| crystal | functional | rigidity modulus [GPa] | Young's modulus E [GPa] |
|---|---|---|---|
| orthorhombic germanium monosulfide | r²SCAN | 19 | 44 |